Calculated properties

Q: What does r²SCAN+SOC give for Mn2TeS6 (C2/m)?
A: The magnetic anisotropy constant K is 0.083 MJ/m³ and the MAE is 0.048 meV per magnetic atom.

Task: estimate the r²SCAN+SOC result for BaCoAuP (P4/nmm).
Answer: magnetic anisotropy constant K -0.095 MJ/m³ and MAE -0.051 meV per magnetic atom